tetragonal GeO2, silicon replacing germanium complexed with an oxygen vacancy, charge +1, spin 1/2, about C2v symmetry, nucleus: Ge with 6 O at 1.88 to 1.93 Å, 3.41 Å from the atom with the most spin
functional: hybrid DFT (HSE06)
remark: this charge is never the stable one
e²qQ/h of ⁷³Ge: 17.4 MHz
quadrupolar asymmetry parameter ηQ: 0.58
integrated spin magnetization in the atom's Voronoi volume: 0.020 electrons
PAW-sphere s spin population of the atom: 0.011 electrons
p-orbital spin population in the atom's PAW sphere: 0.011 electrons
d-projected spin magnetization within the atom's PAW sphere: 0.003 electrons